[r2SCAN+rVV10] a-SiO2 with a free-OH surface coverage of 1.4 groups/nm², etch step (*O)2Si(OH)2 + H2O(g) → (*O)Si(OH)3 + *OH (H2O breaking the Si-O back bond, with a neighbouring group of the surface as the proton's relay; once the site has reacted with 1 H2O), at the Si that starts bonded to O at 1.61, O at 1.63, O at 1.63 and O at 1.64 Å, whose 1.63 Å bond breaks, 1.45 nm² cell (remark: not checked against measurements; one patch of a glass that a learned potential made; one site of one small amorphous model; other bonds change too; the surface is metastable, as it has a lower form): reaction energy (from the separated reactants to the product) = 0.44 eV
[r²SCAN] monoclinic HfO2 [P21/c], Si on Hf's site next to W on Hf's site, net spin 1 μB at charge -1 and 2 μB at charge -2, in a metastable form at charge -2 (remark: may be a broken-symmetry spin state; this method missed its lab check): transition level above valence band (-1/-2) = 4.35 eV, transition level below conduction band (-1/-2) = 0.23 eV